Computed values

## H₂O on Ru(0001) with 11.8 preadsorbed F atoms per nm², lateral cell area: 1.02 nm²
rev-vdW-DF2 results
remark: this method missed its lab check on clean surfaces
adsorption energy (negative if bound): -1.47 eV
change in adsorption energy from the clean surface (positive if weaker): -0.86 eV